Task: estimate the r²SCAN result for Fe2 Rh1 V1 (space group P4/mmm).
Answer: interband part of Im ε(ω) at a photon energy of 0.5 eV 40, interband part of Im ε(ω) at a photon energy of 0.75 eV 33, interband part of Im ε(ω) at a photon energy of 1 eV 21, interband part of Im ε(ω) at a photon energy of 1.25 eV 24, interband part of Im ε(ω) at a photon energy of 1.5 eV 31 and interband part of Im ε(ω) at a photon energy of 2 eV 45